{"formula": "TlSbO₂", "sg": "P2₁/m, #11", "xc": "r2SCAN+rVV10", "crystal density [g cm⁻³]": 7.26, "E_coh [eV atom⁻¹]": 3.91}
{"formula": "Au2InGa2Sn", "sg": "R3m", "xc": "r2SCAN+rVV10", "total magnetic moment per atom [μ_B/atom]": 0.0}
{"formula": "AcPaO₄", "sg": "R-3m, #166", "xc": "r2SCAN", "ΔHf [eV atom⁻¹]": -3.9}
{"formula": "TiN: the TiN(001) surface with 2 Al added and 1 N removed, structure 3495b5", "xc": "PBEsol", "ΔE vs. initial structure [eV]": -0.04}
{"formula": "La3WO6(BO3)", "sg": "P63", "xc": "r2SCAN", "ΔHf [eV atom⁻¹]": -3.3}
{"formula": "H–Si–O–Si–Cl dimers", "xc": "PBE", "energy cost of strain and steric crowding [eV per dimer]": 0.13, "ionization energy EI [eV]": 5.40}
{"formula": "Li2VO2", "sg": "P-3m1", "xc": "r2SCAN", "average volume per atom [Å^3/atom]": 9}
{"formula": "CsSiN2H", "sg": "Immm", "xc": "r2SCAN+rVV10", "total magnetic moment per atom [μ_B/atom]": 0.0}
{"formula": "SrY₄S₅", "sg": "I4/mmm, #139", "xc": "r2SCAN", "crystal density [g cm⁻³]": 4.53, "energy relative to competing phases [meV/atom]": 46, "E_coh [eV atom⁻¹]": 5.56, "DOS(EF) [per eV per atom]": 0.42}
{"formula": "K₂Mg₂(SO₄)₃", "sg": "P2₁3, #198", "xc": "HSE06", "theoretical energy band gap [eV]": 7.7}
{"formula": "EuOs₂P₂", "sg": "I4/mmm, #139", "case": "face: (0 0 1)", "xc": "r2SCAN", "equilibrium morphology flatness": 2.01, "particle elongation (Gibbs–Wulff construction)": 1, "area fraction of {001} facets in the Wulff shape [%]": 19}
{"formula": "NV⁻ in 3C-SiC with back Sn at (−0.7, −0.7, 0)% strain, 2.3% ¹³C and 2.1% ²⁹Si", "xc": "r2SCAN hyperfine tensors in a cluster-correlation expansion", "spin dephasing time T2* [µs]": 0.695, "T2^Hahn [ms]": 1.48}